First-principles data

compound; space group; system; functional; remark; ideal shear strength (estimated at the r2SCAN peak strain) [GPa]
Hf1 O2; Pca2_1; polar o-phase (b < c < a setting), (001)[010] shear, remaining stresses relaxed; HSE06 on r2SCAN geometries; the same calculation in r2SCAN missed its lab check; 9.56